{"formula": "an adatom of Hf on free-standing monolayer 1T-HfSe2", "xc": "rev-vdW-DF2", "remark": "depends on the cell's size; such values missed their lab check", "E(-1/-2) - E_VBM [eV]": 0.88, "E_CBM - E(-1/-2) [eV]": -0.32, "vacuum-aligned ε(-1/-2) [eV]": -4.81}
{"formula": "HF-mediated Si–N bond cleavage in the SiF3-N(SiH3)2 cluster model of SiN_x in water", "case": "explicit solvation by 3 further H2O, 1 mol dm⁻³ etchant, by an associative mechanism", "xc": "ωB97M-V/SMD//B3LYP-D4", "remark": "this method missed its lab check; the change with temperature is unreliable; ωB97M-V's Si-N barriers are far below those from measured etch rates", "Gibbs free energy barrier at 80 °C (largest rise from the reactants or any preceding minimum) [kJ/mol]": 44.4, "log10 of the Eyring rate constant per bond (s⁻¹) at 80 °C and 1 M etchant": 6.3}
{"formula": "NiAl", "sg": "Pm-3m", "case": "carbon substituting for nickel at an off-centre position, CsCl-type structure, 108-site supercell", "xc": "DFT-r2SCAN", "remark": "not checked against measurements; the lone C has another site of nearly the same energy", "site preference energy (by which it's more stable than C off-centre on a vacant Al site, with the chemical potentials of the host's elements equally far below the pure elements') [eV]": 0.35, "site preference energy (by which it's more stable than interstitial C, with the chemical potentials of the host's elements equally far below the pure elements') [eV]": 0.04}
{"formula": "an adlayer of atomic H on Si-terminated tetragonal WSi2(112)", "case": "1.24 nm² cell", "xc": "r²SCAN+rVV10//rev-vdW-DF2", "remark": "not checked against measurements; the surface itself rearranges", "average formation energy per adsorbate with respect to H2 gas, 19.3 adsorbates/nm² [eV]": -0.16}
{"formula": "β-Si3N4(0001) surface with 6.0 NH2 and 6.0 NH groups per nm²", "case": "C atom (in C6H15O3Si; bonded to 2 H, O and C; one of 3 alike) of the adsorbed product of the step N-H* + Si(OEt)4 → N-Si(OEt)3* + EtOH, areal coverage of 0.67 per square nanometer", "xc": "r²SCAN on r²SCAN+rVV10 geometries", "remark": "the product may have lower forms", "ground-state Bader charge of C [e]": 0.52, "Bader charge of C with the core hole (hole charge included) [e]": -0.56, "adsorbate's uptake of Bader electrons in response to core ionisation (overstates the charge transfer)": 0.08, "range (max − min) of C 1s shifts over like atoms in the initial-state approximation [eV]": 0.17}
{"formula": "amorphous In-Zn-O with In:Zn = 1:5", "case": "O atom (bonded to 1 In and 3 Zn; 2.96 Å from the defect) (the higher in coupling of 2 such) at an O vacancy holding one H (charge +1; as H on metal; the missing O was bonded to 4 Zn; nearest metals Zn at 1.9 Å, Zn at 2.0 Å, Zn at 2.0 Å, Zn at 2.8 Å and Zn at 3.1 Å)", "xc": "LAK on r²SCAN geometries", "remark": "such values missed their lab check; a learned potential made the glass", "¹⁷O quadrupole coupling constant (C_Q) [MHz]": 2.56}
{"formula": "in-plane V_S–V_S divacancy in free-standing monolayer 1T-SnS2", "xc": "rev-vdW-DF2", "remark": "a carrier spreads over the cell; the same atoms are lower as another defect; such values missed their lab check", "E(+1/0) - E_VBM [eV]": 0.86, "E_CBM - E(+1/0) [eV]": 0.62, "vacuum-aligned ε(+1/0) [eV]": -6.08}
{"formula": "bare Cu(111)", "case": "F atom (bonded to C; F-C 1.35 Å; one of 2 alike) of intact adsorbed hexafluorobutadiene, coverage 1.14 per nm²", "xc": "r²SCAN ΔSCF on r²SCAN+rVV10 geometries", "remark": "its lab check passed, but had no case like this", "F 1s core-level binding energy (CLBE, Fermi-level reference, aligned to one measured peak) [eV]": 686.64}
{"formula": "the gas-phase addition MoO2Br2 + NH3 → Mo(NH2O)(OH)Br2", "xc": "PBE0-D3(BJ)//ωB97X-D3(BJ)", "remark": "not checked against measurements; part of the path wasn't followed, so the barrier may be higher", "relative enthalpy of the triplet transition state for step 1 of 2 at 298 K (separated reactants = 0) [kJ/mol]": 263.3}
{"formula": "reaction HCl* → Cl* + H* on Al-terminated θ-CuAl2(001) precovered with 5.5 Cl per nm²", "case": "supercell area of 1.46 nm²", "xc": "optB88-vdW//rev-vdW-DF2", "remark": "the same calculation in rev-vdW-DF2 missed its lab check on clean surfaces' barriers; an adsorbed state may be short-lived", "activation energy from the adsorbed reactant [eV]": 0.36}
{"formula": "tetragonal (P42/nmc) HfO2 with Mg on 3.12% of the cation sites and compensating vacancies on 1.56% of the O sites", "case": "clamped to the polar phase's (111) plane at -1% biaxial strain, in its own lowest orientation, one quasi-random Hf31MgO63 cell", "xc": "DFT (LDA)", "remark": "not checked against measurements; the tetragonal cell is distorted, and is tetragonal only on average", "shortest edge length of the pseudo-cubic unit cell [Å]": 5.028, "intermediate pseudocubic lattice parameter [Å]": 5.029, "pseudocubic long-axis length [Å]": 5.072}
{"formula": "B on the Si sublattice at the (011) twin in C54 TiSi2", "case": "0.88 solute atoms per square nanometre, a-axis shortest, c-axis longest", "xc": "LAK + Landauer transport", "remark": "the same calculation in r2SCAN missed its lab check on pure metals' clean boundaries; may not be converged", "change in specific resistance relative to the clean grain boundary [fΩ m²]": -0.014, "RA product [fΩ m²]": 0.800, "mean electron reflection probability [%]": 33.0, "ballistic Landauer conductance per unit area [×10¹⁵ S/m²]": 0.4123}
{"formula": "Be-doped anatase TiO2 (1 Be substituting for Ti and 1 interstitial Be per 8 formula units)", "case": "most stable arrangement identified, P1 cell fully relaxed at 0 GPa, ideal anatase axis convention with a ≤ b", "xc": "DFT-PBEsol", "remark": "not checked against measurements", "lattice parameter a [Å]": 3.765, "length of lattice vector b [Å]": 3.793, "c [Å]": 9.519, "cell volume divided by the number of formula units [Å³]": 33.98, "maximum deviation of the cell angles from 90° [deg]": 0.9}
{"formula": "NiAs-type NiSb", "case": "cell and coordinates from the r²SCAN meta-GGA", "xc": "DFT-r2SCAN", "ballistic conductance per unit area across the (0001) plane [×10¹⁵ S/m²]": 0.787, "ballistic conductance per unit area across the (10-10) plane [×10¹⁵ S/m²]": 0.757, "ballistic conductance per unit area across the (11-20) plane [×10¹⁵ S/m²]": 0.760, "ballistic conductance per unit area across the (10-11) plane [×10¹⁵ S/m²]": 0.736}
{"formula": "reaction CH* → C* + H* on Mo/N-terminated β-Mo2N(001)", "xc": "harmonic transition-state theory on optB88-vdW//rev-vdW-DF2", "remark": "the same calculation in rev-vdW-DF2 missed its lab check on barriers", "decadic logarithm of the forward rate coefficient in s⁻¹ at 200 °C": 7.8, "decadic logarithm of the forward rate coefficient in s⁻¹ at 300 °C": 8.7, "decadic logarithm of the forward rate coefficient in s⁻¹ at 400 °C": 9.3, "log10 of the reverse rate coefficient in s⁻¹ per surface site at 300 °C, for unit coverages of the reacting species": 6.3}
{"formula": "wurtzite AlN", "sg": "P63mc", "case": "Be on Al's site next to a vacancy of Al, net spin 2 μB at charge +2 and 1 μB at charge +1", "xc": "DFT-HSE06", "remark": "the same atoms are lower as another defect; such values missed their lab check", "luminescence band width at 0 K for capture of an electron by the defect with charge +2 [eV]": 0.48}
{"formula": "4H-SiC", "sg": "P6_3mc", "case": "defect pair of a fluorine interstitial defect and a vacancy on the silicon sublattice, 4H polytype, charge -2, spin 1/2, on the quasi-cubic site of Si, about Cs symmetry, nucleus: Si with 4 C at 1.82 to 1.90 Å, 1.82 Å from the atom with the most spin, mean of 2 alike", "xc": "DD-PBE0 on HSE06 geometries", "spin-up minus spin-down electron count in the atom's Voronoi cell [electrons]": 0.005}
{"formula": "dissociation of adsorbed RuF₄ into adsorbed RuF₃ and F on the I-covered, Al-terminated RuAl(100) surface (4.7 I nm⁻²)", "case": "1.07 nm² of surface per periodic cell", "xc": "harmonic transition-state theory on rev-vdW-DF2", "remark": "this method missed its lab check on clean surfaces' barriers; the layer rearranges into a higher form than its reference, and a lower one may exist", "decadic logarithm of the forward rate coefficient in s⁻¹ at 200 °C": 4.6, "decadic logarithm of the forward rate coefficient in s⁻¹ at 300 °C": 6.1, "decadic logarithm of the forward rate coefficient in s⁻¹ at 400 °C": 7.2, "log10 of the reverse rate coefficient in s⁻¹ per surface site at 300 °C, for unit coverages of the reacting species": -2.4}
{"formula": "initially unpassivated iridium (111) surface with bromine adsorbed to an areal density of 1.3 atoms/nm²", "case": "removal of one surface atom as Ir(g), 0.76 nm² supercell", "xc": "r²SCAN+rVV10", "remark": "not checked against measurements; an upper bound", "E_removal (easiest site found, any ligands from the surface) [eV]": 9.00}
{"formula": "interstitially incorporated Li in amorphous Si3N4", "case": "charge state +1, averaged over cells", "xc": "DD-PBE0 on r²SCAN geometries", "remark": "not checked against measurements; a learned potential made the glass; the guest binds to a flaw of the glass in some cells", "migration barrier over 10 Å from the lowest-energy site [eV]": 2.16}
{"formula": "P-substituted Al3Ti(110) (Al-terminated, one Al → P, site depth 1.1 Å)", "xc": "BEEF-vdW on rescaled rev-vdW-DF2 geometries", "remark": "the same calculation in rev-vdW-DF2 missed its lab check on pure metals", "substitution energy of P for Al (P referenced to gas-phase PH3 minus 3/2 H2, Al to solid Al) [eV]": -0.57, "solute segregation energy (zero at the corresponding site 4.0 Å deep, negative where this site is more stable) [eV]": 0.19}
{"formula": "aqueous Si-N scission with F⁻ as the etching species (Si(CH3)2(NH2)-NHSiH3 cluster for SiCN)", "case": "explicit solvation by 3 further H2O, 1 mol dm⁻³ etchant, by an associative mechanism", "xc": "PBE0-D3(BJ)/SMD//B3LYP-D4", "remark": "this method missed its lab check", "ΔGRC relative to isolated reactants (T = 25 °C) [kJ/mol]": 19.5, "G(TS1) − G(separated reactants) for Si–F formation at 25 °C [kJ/mol]": 89.6, "Gibbs free energy change for forming the intermediate adduct from the separated reactants at 25 °C [kJ/mol]": 82.1, "ΔG_TS2 (Si-N breaking + H transfer, T = 25 °C, relative to the free reactants) [kJ/mol]": 93.9, "Gibbs free energy of the product complex relative to the separated reactants at 25 °C [kJ/mol]": 52.5}
{"formula": "pristine monoclinic HfO2(-111)", "case": "surface O atom (bonded to 3 Hf, and to Zr of the adsorbate; 0.4 Å below the adsorbate-free surface's top heavy atom) beside intact adsorbed ZrCl4, areal coverage of 0.76 per square nanometer", "xc": "HSE06 ΔSCF on r²SCAN+rVV10 geometries", "remark": "its lab check passed, but had no case like this; partly dissociated, with a bond stretched by over 18%", "O 1s binding energy (referenced to the vacuum level of the adsorbate-free surface, calibrated to one measured line) [eV]": 535.70, "ΔEB(O 1s) relative to the substrate line [eV]": 0.22}
{"formula": "pristine Co(0001) slab", "case": "band of the umbrella of CH3 bonded to C (one mode per cell) at the reacting site after the step EtSH → SEt* + H* (EtSH dissociates at a bond to H), 0.8 nm² surface cell", "xc": "DFT-PBEsol", "remark": "not checked against measurements; the product may have lower forms", "surface-normal component of the infrared intensity per cell [km/mol]": 0.1}
{"formula": "O–O bond cleavage (O2* → 2 O*) on Ru(0001) at a Cp precoverage of 1.3 per nm²", "case": "supercell area of 1.59 nm²", "xc": "RPBE//rev-vdW-DF2", "reverse activation barrier from the separately adsorbed products [eV]": 3.46}
{"formula": "amorphous Ga-Zn-O with Ga:Zn = 1:2", "case": "Zn atom (bonded to 4 O; 2.74 Å from the defect) at an O vacancy holding one H (charge +1; as H on metal; the missing O was bonded to 2 Ga and 2 Zn; nearest metals Ga at 1.7 Å, Zn at 2.5 Å, Zn at 2.7 Å, Zn at 3.4 Å and Ga at 3.6 Å)", "xc": "DFT-r2SCAN", "remark": "such values missed their lab check; a learned potential made the glass; includes a lasting rearrangement of the glass", "⁶⁷Zn quadrupole coupling constant (C_Q) [MHz]": 31.8, "EFG asymmetry parameter η": 0.24}
{"formula": "β-Ga2O3 (C2/m) with F on 1.11% of the O sites (6.3×10²⁰ cm⁻³)", "case": "periodic array of neutral dopants, site beside 3 Ga (1 of them tetrahedral), at the undoped r2SCAN lattice, site symmetry m, no spin-orbit coupling", "xc": "LAK on r²SCAN geometries", "remark": "not checked against measurements; another form is close in energy, and other methods may prefer it", "Fermi energy measured from the bottom of the conduction band [eV]": 0.816}
{"formula": "clean (110) surface of molybdenum", "case": "reaction Ru(dmbd)(CO)3 → Ru(dmbd)(CO)2* + CO* (Ru(dmbd)(CO)3 = tricarbonyl(2,3-dimethylbutadiene)ruthenium), surface cell area 1.12 nm²", "xc": "optB88-vdW//r²SCAN+rVV10", "remark": "r2SCAN+rVV10 missed its lab check on barriers; a lower path may exist", "activation barrier from the adsorbed state [eV]": 0.39, "transition-state energy relative to the separated reactants [eV]": -4.44}
{"formula": "gas-phase dissociative ionization e⁻ + SiH(NMe2)2 → Si(NMe2)2⁺ + H + 2 e⁻", "xc": "r²SCAN-D4//ωB97X-D3(BJ)", "remark": "not checked against measurements", "thermodynamic threshold (T = 0 K) [eV]": 9.28}
{"formula": "rhombohedral BaTiO3", "sg": "R3m", "case": "C on Ti's site, with the pure elements as reservoirs", "xc": "DFT-HSE06", "remark": "a hybrid suits this metal reservoir poorly; not checked against measurements", "defect formation energy at mid-gap [eV]": 6.60, "q minimizing the formation energy E_f(q) at EF = Eg/2 above the VBM [e]": 0.00, "formation energy at the VBM for charge state +4 [eV]": 2.91, "formation energy at the VBM for charge state +3 [eV]": 3.75, "formation energy at the VBM for charge state 0 [eV]": 6.60}
{"formula": "[Cu(CN)4]³⁻ anion in water", "case": "tetrahedral, singlet, ligand bound by 4 C; ligand, in any protonation state: cyanide", "xc": "B3LYP-D4/C-PCM with no outer waters", "ZPVE [kJ/mol]": 74.2, "copper coordination number (CN)": 4}
{"formula": "dissociative electron attachment to gas-phase LaH yielding H⁻ and La", "xc": "B2GP-PLYP-D3(BJ)//ωB97X-D3(BJ)", "remark": "not checked against measurements; includes a large, rough spin-orbit shift; spin-contaminated; an atom's spin-orbit lowering may be too small", "thermodynamic threshold (T = 0 K) [eV]": 2.08}